compound, case, method, remark, ¹⁷O quadrupolar coupling constant C_Q [MHz]
"a-InGaZnO4 (low density, 4.75 g/cc)", "O atom (bonded to 2 In and 1 Ga; 3.18 Å from the defect) at interstitial H (charge -1; as a hydroxyl; nearest metals Zn at 2.3 Å, In at 2.6 Å, In at 2.7 Å, In at 2.8 Å and Ga at 2.9 Å)", HSE06 on r²SCAN geometries, "such values missed their lab check; a learned potential made the glass; metals trap two of the electrons, and in HSE06 such forms are almost never as stable as charge +1; includes a lasting rearrangement of the glass", 5.76